Formula	Symmetry	Method	Computed energy band gap [eV]
GaAlSb2	R3m	optB88-vdW	0.37